Computed values

Crystal & System & Method & Remark & Charge transition level above the Ge VBM for -3 → -2, at the fixed geometry of the initial charge state [eV] & Mass-weighted displacement ΔQ between charge states -2 and -3 [amu^½ Å] \\
\hline
near-interfacial V_Ge center in an Al$_2$O$_3$-on-Ge(001) stack & 0.6 Å into the Ge from interface 1, the upper (001) face of Ge against Al2O3, at a site bonded to 2 Ge + 2 O & DFT-HSE06 & one site in one model; one charge is only metastable; the defect moves or rebonds away from this site; includes a wider rearrangement of the stack; its rebonding leaves an atom further out short of a bond; not converged with the cell's size; this method missed its lab check; includes rebonding & 0.77 & 9.2 \\